Computed values

DFT (r2SCAN) gives InMn6Mo2Ti2W [Immm] an energy above competing phases of 182 meV/atom and a states at Fermi level of 0.74 per eV per atom. r²SCAN+U gives CaCr2O4 [Pmma] an energy above competing phases of 23 meV/atom. DFT (r2SCAN) predicts that Ta2Ni8Cu2Zn5Al3 [R3m] has an energy above competing phases of 28 meV/atom and a states at Fermi level of 0.43 per eV per atom. DFT (r2SCAN) predicts that Ge2SiSr2 [Cmcm] has an energy above competing phases of 24 meV/atom, a cohesive energy of 3.77 eV/atom and a states at Fermi level of 0.30 per eV per atom. r²SCAN+rVV10 gives MgNi4S5 [P6_3/mmc] an energy above competing phases of 34 meV/atom and a cohesive energy of 4.40 eV/atom. DFT (r2SCAN) gives Ca3IrO5 [Pmma] an energy above competing phases of 36 meV/atom. r²SCAN+rVV10 predicts that Cu5InTe4 [P1] has an energy above competing phases of 30 meV/atom and a states at Fermi level of 0.09 per eV per atom. DFT (r2SCAN) gives Cu4Li22O13 [C2/m] an energy above competing phases of 25 meV/atom. r²SCAN+U gives Fe3MoO6 [R-3] an energy above competing phases of 68 meV/atom. r²SCAN+rVV10 gives MgTe [P-3m1] an energy above competing phases of 426 meV/atom. r²SCAN+rVV10 predicts that GeNiO12Ru2Sm2 [P312] has an energy above competing phases of 9 meV/atom. DFT (r2SCAN) gives C2IrY [Amm2] (remark: with spin-orbit coupling) an energy above competing phases of 106 meV/atom. DFT (r2SCAN) gives AlIrMn2 [I-4m2] an energy above competing phases of -29 meV/atom. hybrid DFT (HSE06) predicts that B5O20Ta3TiW [Imm2] has an energy above competing phases of 32 meV/atom. DFT (r2SCAN) predicts that Ba2Fe2O5 [Ama2] has an energy above competing phases of 26 meV/atom. DFT (r2SCAN) predicts that Al3GeMgN5 [P2_1] has an energy above competing phases of 22 meV/atom.